When a sheet of SnGeSe2 (+2.4% biaxial strain in its plane) is calculated with rev-vdW-DF2, the electron affinity (EA) is 4.10 eV.